{"formula": "HSF", "sg": "P212121", "xc": "rev-vdW-DF2", "remark": "doubtful: it relaxed to a cell whose proportions differ from the given one's by over 8%", "volume per atom [Å³ per atom]": 11.9}
{"formula": "ordered SnZnSe0.25S0.25Te1.5", "sg": "P-1", "xc": "WC", "remark": "doubtful: it includes the strain energy of another functional's geometry", "E_f [eV per atom]": -0.25}